DFT results

the gas-phase ligand-exchange reaction MoO2Br2 + SiH(CH3)3 → MoH(O)2Br + SiBr(CH3)3 was studied in PW6B95-D3(BJ)//ωB97X-D3(BJ) (remark: not checked against measurements), where its 298 K reaction enthalpy equals 27.3 kJ/mol.